First-principles data

Task: estimate the HSE06 result for orthorhombic In$_2$S (indium(I) sulfide) (Cmcm, no. 63).
Answer: V/N 24.9 A^3/atom

Q: What does LDA give for trigonal SbSeBr (antimony selenobromide) (P3m1, no. 156)?
A: The V/N is 28.1 A^3/atom.

Task: estimate the PBEsol result for monoclinic In$_3$ScLa$_2$Te$_6$ (Cm, no. 8).
Answer: V/N 33.6 A^3/atom

Task: estimate the PBEsol result for monoclinic Bi$_2$BaS$_2$O$_4$ (C2, no. 5).
Answer: V/N 20.1 A^3/atom

Task: estimate the r2SCAN result for InGa6P7 (R3m) (at 2 GPa).
Answer: V/N 20.5 A^3/atom

Q: What does SCAN+rVV10 give for Pd4Se (P-421c) (-3% biaxial strain in the (001) plane)?
A: The V/N is 15.2 A^3/atom.

Q: What does r2SCAN give for Al4N3P (Pm) (+3% biaxial strain in the (001) plane)?
A: The V/N is 13.0 A^3/atom.

Task: estimate the r2SCAN+D3(BJ)-ATM result for PdSe2Br6 (P-1) (at 4 GPa).
Answer: V/N 25.7 A^3/atom

Q: What does r2SCAN+D3(BJ) give for trigonal V$_2$NbSiC$_4$ (P3m1, no. 156)?
A: The V/N is 11.6 A^3/atom.

Q: What does HSE06 give for ScPt7 (Fm-3m)?
A: The V/N is 15.4 A^3/atom.

Q: What does optB88-vdW give for hexagonal CuBaSi (P-6m2, no. 187)?
A: The V/N is 25.2 A^3/atom.

Q: What does r2SCAN give for monoclinic Ni$_5$Mn (P2/m, no. 10)?
A: The V/N is 11.0 A^3/atom.

Task: estimate the PET-OMat-S (machine-learned potential) result for monoclinic Sn$_2$CdFeSbAs$_3$ (Cm, no. 8) (remark: not the ground state).
Answer: V/N 28.7 A^3/atom

Q: What does HSE06 give for rhombohedral Zn$_3$Mg$_2$SSe$_4$ (R3m, no. 160) (-1.6% equibiaxial strain in (10-10))?
A: The V/N is 23.3 A^3/atom.

Task: estimate the vdW-DF3-opt1 result for Sn2GaO (R3m).
Answer: V/N 20.2 A^3/atom

Q: What does PBEsol give for monoclinic Pb$_2$HgCl$_4$ (C2/m, no. 12)?
A: The V/N is 34.5 A^3/atom.